First-principles data

[GW (G0W0 from PBE)] wurtzite MgS, initial structure: wurtzite: calculated energy gap = 5.1 eV